Calculated properties

Cu2O(100) with 5.6 bridging OH per nm² (a model of copper's native oxide) versus amorphous SiO2 with 4.1 OH per nm², initial uptake of tricarbonyl(trimethylenemethane)ruthenium after the inhibitor aniline (100 Pa; a full layer wherever it stays), precursor at 10 Pa | transition-state theory on optB88-vdW//r²SCAN+rVV10 (no better than guessing on published processes) (remark: r2SCAN+rVV10 missed its lab check on sticking probabilities; first steps on ideal surfaces, not a film's selectivity; one patch of a glass that a learned potential made; the limits are for a further step that takes 1 s or no time; the reference surface relaxed to a lower form; the slab has a lower form; this approach missed its lab check on selectivity; uptake on oxidised Cu may be too low) | log₁₀ of uptake rate on oxidized Cu over SiO$_{2}$ (lower limit, 250 °C) -35.1 | log₁₀ of uptake rate on oxidized Cu over SiO$_{2}$ (lower limit, 350 °C) -29.3 | upper limit of log10 of the uptake rate on oxidized Cu over that on SiO$_{2}$ at 250 °C -32.8 | upper limit of log10 of the uptake rate on oxidized Cu over that on SiO$_{2}$ at 350 °C -25.4